DFT results

1. Cl⁻ formation from gas-phase CClBr2I⁻ by neutral loss of CBr2I: ωB97M-V//ωB97X-D3(BJ) (remark: not checked against measurements) dissociation energy at 0 K 1.11 eV